Simulation summary

Co(iPr-amd)2 adsorbed on Co/Si-terminated CoSi(100) precovered with 2.6 CH3 per nm², 1.56 nm² cell, iPr-amd: N,N'-diisopropylacetamidinate by rev-vdW-DF2 (remark: a bond is so stretched that an adsorbate may be little more than its pieces) → d_Co–N of the adsorbed species 1.91 Å